Calculated properties

S replacing O in cubic Ni3Sb4O6F6 (space group I-43m) (on 1 of 12 sublattice sites) was studied in PBEsol+DMFT (remark: not the ground state), where its largest persistent d-electron local moment in the paramagnet equals 1.921 μB and its instantaneous d-shell moment (maximum over sites) equals 1.941 μB.
W replacing Hf in Heusler SnNi2Hf (on 1 of 8 sublattice sites) was studied in PBEsol+DMFT, where its largest persistent d-electron local moment in the paramagnet equals 0.046 μB and its instantaneous d-shell moment (maximum over sites) equals 0.977 μB.
The neutral Co vacancy (next to 2 Co and 10 Pt) in orthorhombic Pt13Co3 (space group Amm2) (32-atom supercell) was studied in PBEsol+DMFT, where its largest persistent d-electron local moment in the paramagnet equals 1.860 μB and its instantaneous d-shell moment (maximum over sites) equals 2.014 μB.
Within PBEsol+DMFT, monoclinic TiAsS4 (space group P2/m) is found to have a largest persistent d-electron local moment in the paramagnet of 0.081 μB, an instantaneous d-shell moment (maximum over sites) of 1.452 μB and a QP mass enhancement of 1.048.